r²SCAN run on monoclinic HfO2, defect pair of oxygen-site nitrogen and hafnium-site magnesium, most stable configuration of each charge state (remark: not checked against measurements) finished: (+1/+2) level relative to the valence band maximum = 1.22 eV, pressure derivative of the (+2/+1) level position above the valence-band maximum = -8 meV/GPa, pressure dependence of the (+2/+1) level depth below EC, d(EC − ET)/dP = 14 meV/GPa
r²SCAN run on Si-I, defect pair of a substitutional tin dopant and a substitutional aluminum dopant, most stable configuration of each charge state (remark: the pair may not be bound) finished: (-1/0) level relative to the valence band maximum = 0.08 eV, pressure derivative of the (0/-1) level position above the valence-band maximum = -1 meV/GPa, pressure dependence of the (0/-1) level depth below EC, d(EC − ET)/dP = -17 meV/GPa
rev-vdW-DF2 run on C on N's site in free-standing monolayer h-BN (remark: such values missed their lab check) finished: (0/+1) level relative to the valence band maximum = -0.50 eV, charge-state transition energy E(+1/0) on the absolute vacuum scale = -6.48 eV, (-1/0) level relative to the valence band maximum = 2.21 eV, charge-state transition energy E(0/-1) on the absolute vacuum scale = -3.76 eV
r2SCAN+rVV10 run on freestanding 1T-ZrSe2 monolayer with one Ti adatom (remark: such values missed their lab check) finished: (-1/0) level relative to the valence band maximum = 0.89 eV, (-1/0) level's depth below the conduction band minimum = -0.04 eV, charge-state transition energy E(0/-1) on the absolute vacuum scale = -5.10 eV, (-2/-1) level relative to the valence band maximum = 1.15 eV, (-2/-1) level's depth below the conduction band minimum = -0.31 eV, charge-state transition energy E(-1/-2) on the absolute vacuum scale = -4.84 eV